DFT results

compound & space group & method & absorption of a small sphere in water (400 to 700 nm) [μm²/μm³] & absorption of a small sphere in water (700 to 1350 nm) [μm²/μm³] \\
\hline
YRu2Ge2B & P4/mmm & r²SCAN & 15 & 7.1 \\
V$_{12}$WSi$_{3}$ & Pmmm & r²SCAN & 11 & 3.3 \\